{"compound": "hexagonal ScHfTi2N4", "space_group": "P6_3/mmc, #194", "method": "r²SCAN", "heat of formation [eV per atom]": -1.97}
{"compound": "tetragonal PbTiO3", "method": "r²SCAN", "heat of formation [eV per atom]": -2.54, "experiment": "formation enthalpy = -1198.7 kJ/mol (macedonite, 298.15 K)"}